Computed values

crystal & symmetry & case & method & remark & result \\
\hline
(10$\bar{1}$0) SrPt surface & P6$_{3}$/mmc & - & r2SCAN meta-GGA & - & work function 2.03 eV \\
MgIn2Se4 & I-4 & - & a fit to the RPA's screening (on r2SCAN's bands) & - & inverse range of the screening 1.18 Å⁻¹ \\
Li2PtF6 & P-31m & - & r2SCAN meta-GGA & - & theoretical least direct gap 2.93 eV \\
Pd$_{5}$TlAs & P4/mmm & - & r2SCAN+rVV10 & - & density 11.83 g/cm³; energy above competing phases -56 meV/atom; cohesive energy 4.34 eV/atom; states at Fermi level 0.15 per eV per atom \\
CaB$_{4}$O$_{7}$ & Pmn2$_{1}$ & - & r2SCAN meta-GGA & - & density 3.35 g/cm³; energy above competing phases 6 meV/atom; cohesive energy 6.69 eV/atom \\
Ba in a 10 nm thick Ga$_{23}$In$_{13}$N$_{36}$ layer & - & - & VASP (HSE06 on PBE+U geometries) & - & level above the valence edge 1.027 eV; barrier to electron capture 0.112 eV; log10 of the SRH lifetime -8.61 s; log10 of the internal quantum efficiency at 10 A/cm² -1.25 % \\
CsCo$_{2}$O$_{4}$ & I$\bar{4}$ & - & r2SCAN+U & - & density 3.81 g/cm³ \\
MoBS3 & P-3m1 & - & DD-r2SCANH with spin-orbit coupling & - & excess of the least direct gap over the band gap by DD-r2SCANH 0.54 eV \\
Zn3(PO4)2 & P-1 & - & r2SCAN+rVV10 & - & net moment 0.00 μB per atom \\
C incorporated into GaN & - & - & HSE06 with charge correction, and PBE+U band edges corrected to HSE06 & - & level above the valence edge 0.9545 eV; luminescence energy 1.93 eV \\
GaSb grown at 450 °C (anion share 0.83) with Cd at a doping level of 10^19.81 cm⁻³ & - & - & VASP (PBEsol with hybrid band edges) & - & log10 of the holes per cm³ 19.81; log10 of the compensating charge per cm³ 15.61; supersaturation 0.102 eV \\
CuIn$_{2}$Se$_{3}$Br & Cm & - & r2SCAN meta-GGA & - & net moment 0.00 μB per atom \\
ZrTa4Si4 & P21 & no spin & r2SCAN+rVV10 & - & volume 15.9 Å³ per atom \\
RbIr$_{2}$P$_{2}$ & I4/mmm & - & r2SCAN+rVV10 & - & volume 20.8 Å³ per atom \\
SmPdAu$_{2}$ & Pmn2$_{1}$ & - & r2SCAN meta-GGA & 4f moments left out & net moment 0.00 μB per atom \\
(001) CuSe surface & P4/nmm & - & r2SCAN meta-GGA & - & work function 5.78 eV \\
alpha-SrUO$_{4}$ & - & - & HSE06 hybrid DFT & - & theoretical band gap 3.58 eV \\
CsLaCdSe$_{3}$ & Cmcm & - & r2SCAN+rVV10 & - & energy of formation -1.65 eV per atom \\
(001) BaRe$_{2}$P$_{2}$ surface & I4/mmm & - & r2SCAN meta-GGA & - & work function 1.25 eV \\
AcRuSi & P4/nmm & - & r2SCAN meta-GGA & - & theoretical band gap 0.00 eV \\
InSb (ε = −1%) & - & - & DFT (PBEsol) & - & energy above the binaries 0.0 meV per atom \\
KGeBr3 & R3c & interstitial H & the study of a defect (r2SCAN+rVV10, against HSE06's band edges, with one trapped carrier's self-interaction removed) & - & defect's formation energy in mid-gap, under the growth that favours it 0.90 eV \\
Ca$_{3}$Si$_{4}$ & C2/c & - & r2SCAN meta-GGA & - & density 2.46 g/cm³; cohesive energy 4.07 eV/atom; states at Fermi level 0.403 per eV per atom \\
Ge in Si(001) under −2% strain exposed to Cl at Δμ_Cl = −0.29 eV & - & - & r2SCAN meta-GGA & - & surface energy 0.698 J/m²; clearing potential -0.967 eV; distance to a phase boundary 0.68 eV; segregation energy -0.0321 eV \\